amorphous In-Ga-Zn oxide (In:Ga:Zn = 2:3:1), O atom (bonded to 1 In and 2 Ga; 2.55 Å from the defect) at interstitial H (charge +1; as a hydroxyl; nearest metals Ga at 2.6 Å, In at 2.6 Å, Ga at 2.7 Å, In at 2.8 Å and In at 3.0 Å); DFT (r2SCAN) (remark: not checked against measurements; a learned potential made the glass; without the cell's charged background, about 0.2 eV higher per unit of positive charge; with the core hole its sign may differ); initial-state O 1s binding energy relative to the average for oxygen in the defect-free film: -0.23 eV; initial-state contribution to the O 1s binding energy shift, referenced to the same atom with no defect present: -0.28 eV
BaCd in #221, relaxed using the r2SCAN functional; LAK + Boltzmann transport with a constant mean free path (remark: not checked against measurements); orbital contribution to the transverse MR ratio (3-axis avg., B·λ = 100 T·nm): 0.40 %; orbital contribution to the transverse MR ratio (3-axis avg., B·λ = 1000 T·nm): 23 %; orbital Δρ_∥/ρ_0 averaged over three axes at Bℓ = 100 T·nm: 0.039 %; orbital Δρ_∥/ρ_0 averaged over three axes at Bℓ = 1000 T·nm: 1.3 %